DFT results

Task: estimate the ωB97X-D3(BJ) result for gaseous MoOCl2⁻ (doublet, anion of: dichlorooxomolybdenum).
Answer: zero-point energy correction 0.135 eV

Q: What does ωB97X-D3(BJ) give for gaseous MoO2(NEt2)⁻ (singlet, anion of: (diethylamido)dioxomolybdenum)?
A: The zero-point energy correction is 3.944 eV.

Q: What does ωB97X-D3(BJ) give for gaseous SnF4 (name: tin tetrafluoride)?
A: The zero-point energy correction is 0.223 eV, the harmonic wavenumber of the lowest-frequency vibration is 142 cm^-1 and the highest vibrational frequency in the harmonic approximation is 693 cm^-1.

Task: estimate the ωB97X-D3(BJ) result for gaseous CaS⁻ (doublet, anion of: calcium monosulfide).
Answer: zero-point energy correction 0.028 eV and harmonic wave number ν̃_harm 450 cm^-1

Q: What does ωB97X-D3(BJ) give for gaseous TaCl4(OH)⁻ (doublet, anion of: tetrachloro(hydroxo)tantalum)?
A: The zero-point energy correction is 0.488 eV, the harmonic wavenumber of the lowest-frequency vibration is 68 cm^-1 and the highest vibrational frequency in the harmonic approximation is 3882 cm^-1.

Task: estimate the ωB97X-D3(BJ) result for gaseous Fe(CO)3(NMe3) (name: tricarbonyl(trimethylamine)iron).
Answer: zero-point energy correction 4.013 eV

Q: What does ωB97X-D3(BJ) give for gaseous MgCp2 (name: bis(cyclopentadienyl)magnesium)?
A: The zero-point energy correction is 4.599 eV.

Task: estimate the ωB97X-D3(BJ) result for gaseous GeHEt2⁻ (singlet, anion of: diethylhydridogermanium).
Answer: zero-point energy correction 3.700 eV